Simulation summary

Crystal & Case & Theory & Remark & Result \\
\hline
bare Ru(0001) & reaction SiH3(NiPr2) → SiH3* + NiPr2* (dissociative adsorption), 1.01 nm² cell & r2SCAN+rVV10 & this method missed its lab check on barriers; a barrierless path may exist; a higher saddle may lie on the way; a lower path may exist; other bonds change too & activation barrier from the start of the path 1.02 eV; ΔE‡ measured from the infinitely separated reactants -2.82 eV; backward reaction barrier 0.35 eV \\
amorphous SiO2 with 4.1 Si-CH3 per nm² & etch step (*O)2Si(CH3)2 + HCl(g) → (*O)2SiCl(CH3) + CH4(g) (HCl replacing CH3), at the Si that starts bonded to O at 1.64, O at 1.65, C at 1.84 and C at 1.85 Å, whose 1.84 Å bond breaks, 1.45 nm² cell & HSE06-D3(BJ)//r2SCAN+rVV10 with a ωB97M-V cluster correction & r2SCAN+rVV10 missed its lab check on barriers; may include the release of crowding strain; one patch of a glass that a learned potential made; one site of one small amorphous model & activation energy from the adsorbed state 1.92 eV; transition-state energy minus the sum of the isolated reactant energies 1.62 eV; energy barrier for the back reaction from the adsorbed product complex 3.14 eV \\
Si(111) capped by a monolayer of H, one on each topmost Si & etch step (*Si)SiF3 + H2O(g) → *SiH + SiF3(OH)(g) (H2O breaking the last Si-Si back bond; once the site has reacted with 2 HF), 1.15 nm² cell & ωB97M-V//r2SCAN+rVV10 with a CCSD(T) cluster correction & r2SCAN+rVV10 missed its lab check on barriers; a lower path may exist & activation energy from the adsorbed state 1.81 eV; relative energy of the transition state, with the separated reactants as zero 1.60 eV; energy barrier of the back reaction from the adsorbed products 3.39 eV \\
ZrO2(-111) (monoclinic phase, bare surface) & ligand transfer O* + SOCl2 → O-SOCl* + Cl*, which hands Cl to a top Zr atom (originally bonded to 6 O), 1.33 nm² cell & ωB97M-V//r2SCAN+rVV10 & not checked against measurements; the ligand ends on another atom & activation energy from the adsorbed state 0.10 eV; relative energy of the transition state, with the separated reactants as zero -1.10 eV; backward reaction barrier 2.40 eV; overall activation barrier (maximum energy increase from any state to a subsequent one) 0.10 eV \\
amorphous Si3N4 with 4.3 NH2 and 4.3 NH per nm² & reaction NH2* + aniline → NHPh* + NH3 (surface group's replacement), 1.16 nm² cell & rev-vdW-DF2//r2SCAN+rVV10 & not checked against measurements; a lower path may exist; its edge-sharing tetrahedra may be unusually reactive; one patch of a glass that a learned potential made & activation energy from the adsorbed state 1.73 eV; energy of the activated complex with the isolated reactants taken as zero 0.89 eV; back-reaction barrier from the surface-bound products 1.65 eV; overall kinetic barrier (largest E_later − E_earlier over all pairs of states, counting desorption) 1.73 eV \\
Zr2Al2O7 with an amorphous structure & reaction Zr-O + H2O → Zr-OH + H-O of one molecule with one Zr-O bond, at one 2.18 Å bond picked for a low transition state, with the attacked Zr bonded to 6 O, and the leaving O to 3 Zr at angles of 104° and 133° to the bond & r2SCAN on r2SCAN+rVV10 geometries & barely checked against measurements; a learned potential made the glass; other bonds change too; probably about 0.2 eV too low, to judge by coupled cluster on molecules; the search is unsure in glasses with a metal; includes the molecule's move from another atom, where it may react more easily; next to no barrier is left with zero-point energy; the attacked bond doesn't fully break; a higher saddle may lie on the way & ΔE‡ relative to the molecule's lowest minimum beside the bond 0.01 eV \\
bare Mo(110) & reaction [C4H9O3P]H* + MoO2Cl2 → [C4H9O3P]MoO2Cl* + HCl at a full inhibitor layer of butylphosphonic acid (bound by BuPO3H2 → PC4H10O3* + ½ H2; 5.9 per nm²), less one molecule per cell,, 1.54 nm² cell & r2SCAN+rVV10 & not checked against measurements; from a constrained structure, not a true saddle; the adsorbed precursor is ionized, so this holds only at about one per cell; the reference layer relaxed to a lower form & activation barrier from the adsorbed state 2.13 eV \\
amorphous Al2O3 surface bearing 7.2 OH groups per nm² & reaction O-H* + PH2(tBu) → O-PH(tBu)* + H2 (PH2(tBu) = (tert-butyl)phosphine), 1.11 nm² cell & HSE06-D3(BJ)//r2SCAN+rVV10 & r2SCAN+rVV10 missed its lab check on barriers; a lower path may exist; one patch of a glass that a learned potential made; the slab has a lower form & activation barrier from the adsorbed state 2.65 eV; transition-state level, with the zero of energy at the separated reactants 1.59 eV \\